Calculated properties

| crystal | space group | method | sizes of the largest moments within atomic spheres (Fe) [μB] | sizes of the largest moments within atomic spheres (O) [μB] |
|---|---|---|---|---|
| PbBiFeTiO6 | #44 | hybrid DFT (HSE06) | 3.80 | 0.26 |